InB₃As₂SbP (space group Pm, monoclinic) by TASK => electronic DOS in a window of about ±0.2 eV centered on the Fermi energy 0.189 states/eV per atom
Ga₂In₃Sc₃N₈ (space group P2/m, monoclinic), +2.4% biaxial (010) strain at constant perpendicular cell length by PBEsol => lowest ω_opt(Γ) (< 0 if imaginary) -81.71 cm⁻¹
MgIn3 (space group Pm-3m) by r²SCAN => electronic DOS in a window of about ±0.2 eV centered on the Fermi energy 0.354 states/eV per atom, direction-averaged Drude plasma frequency 8.714 eV, ρ_0λ averaged over transport directions 9.811 10⁻¹⁶ Ω m²
ZnBeTe₂ (space group R3m, rhombohedral), ε_biax = +2.4% in the (0001) plane by mBEEF => volume per atom 26.6 Å^3/atom